Simulation summary

ωB97X-D3(BJ) gives an intermediate of the gas-phase ligand exchange CoCp2 + AlCl3 → CoCpCl + AlCpCl2 (doublet, with both the old and the new bonds) an entropy difference ΔS vs. free reactants (298 K, 1 bar) of -169.1 J/(mol K), a sum of Hirshfeld atomic charges Σq over the fragment from reactant 1 of 0.21 e and a net spin population on the first reactant fragment of 0.98.
ωB97X-D3(BJ) predicts that a reaction intermediate of MoO2F2 + AlH(CH3)2 → MoH(O)2F + Al(CH3)2F (ligand exchange, gas phase) (in the singlet state, with the new bonds and those yet to be cleaved) has an entropy difference ΔS vs. free reactants (298 K, 1 bar) of -168.7 J/(mol K), an internuclear distance R(Mo–Al) of the additional bond between the two reactant fragments of 2.96 Å, an order of the additional molybdenum-aluminum bond between the two reacting species from Mayer analysis of 0.18 and a sum of Hirshfeld atomic charges Σq over the fragment from reactant 1 of -0.10 e.
ωB97X-D3(BJ) predicts that the entrance-channel complex of the gas-phase AlCl3 + SiH(CH3)3 → AlHCl2 + SiCl(CH3)3 exchange reaction (multiplicity = 1) has an entropy difference ΔS vs. free reactants (298 K, 1 bar) of -140.9 J/(mol K), an internuclear distance R(Al–Si) of the additional bond between the two reactant fragments of 3.08 Å, an order of the additional aluminum-silicon bond between the two reacting species from Mayer analysis of 0.16 and a sum of Hirshfeld atomic charges Σq over the fragment from reactant 1 of -0.23 e.
ωB97X-D3(BJ) predicts that the product-side complex on the gas-phase ligand-exchange pathway from RuF5 + AlCl3 to RuClF4 + AlCl2F (spin quartet) (remark: spin-contaminated) has an entropy difference ΔS vs. free reactants (298 K, 1 bar) of -166.9 J/(mol K), an internuclear distance R(Ru–Cl) of the additional bond between the two reactant fragments of 2.42 Å, an order of the additional ruthenium-chlorine bond between the two reacting species from Mayer analysis of 0.65, an internuclear distance R(F–Al) of the additional bond between the two reactant fragments of 1.78 Å, an order of the additional fluorine-aluminum bond between the two reacting species from Mayer analysis of 0.64 and a sum of Hirshfeld atomic charges Σq over the fragment from reactant 1 of -0.24 e.
ωB97X-D3(BJ) gives the product-side complex on the gas-phase ligand-exchange pathway from RhF6 + SiH2Cl2 to RhClF5 + SiH2ClF (spin quartet) an entropy difference ΔS vs. free reactants (298 K, 1 bar) of -146.9 J/(mol K), an internuclear distance R(F–Si) of the additional bond between the two reactant fragments of 1.87 Å, an order of the additional fluorine-silicon bond between the two reacting species from Mayer analysis of 0.56, a sum of Hirshfeld atomic charges Σq over the fragment from reactant 1 of -0.25 e and a net spin population on the first reactant fragment of 2.04.
ωB97X-D3(BJ) gives the product-side complex on the gas-phase ligand-exchange pathway from TaF5 + Al(C2H5)3 to Ta(C2H5)F4 + Al(C2H5)2F (multiplicity = 1) an entropy difference ΔS vs. free reactants (298 K, 1 bar) of -182.6 J/(mol K), an internuclear distance R(F–Al) of the additional bond between the two reactant fragments of 1.83 Å, an order of the additional fluorine-aluminum bond between the two reacting species from Mayer analysis of 0.54 and a sum of Hirshfeld atomic charges Σq over the fragment from reactant 1 of -0.08 e.
ωB97X-D3(BJ) predicts that an intermediate of the gas-phase ligand exchange SnCl2 + AlH3 → SnHCl + AlH2Cl (singlet, with both the old and the new bonds) has an entropy difference ΔS vs. free reactants (298 K, 1 bar) of -141.5 J/(mol K), an internuclear distance R(Sn–Al) of the additional bond between the two reactant fragments of 3.10 Å, an order of the additional tin-aluminum bond between the two reacting species from Mayer analysis of 0.19 and a sum of Hirshfeld atomic charges Σq over the fragment from reactant 1 of 0.08 e.
ωB97X-D3(BJ) gives the reactant complex of the gas-phase reaction Mo(cyclo[CH2CHCHCHCHCHCH])(CO)2 + SiH3OH → MoH(cyclo[CH2CHCHCHCHCHCH])(OSiH3)(CO)2 (singlet; second reactant: a molecular model of a lone silanol, in its smallest model; surface modeled: silica) an entropy difference ΔS vs. free reactants (298 K, 1 bar) of -183.8 J/(mol K), an internuclear distance R(Mo–Si) of the additional bond between the two reactant fragments of 2.51 Å, an order of the additional molybdenum-silicon bond between the two reacting species from Mayer analysis of 0.70, an internuclear distance R(Mo–H) of the additional bond between the two reactant fragments of 1.71 Å, an order of the additional molybdenum-hydrogen bond between the two reacting species from Mayer analysis of 0.57 and an internuclear distance R(C–Si) of the additional bond between the two reactant fragments of 2.69 Å.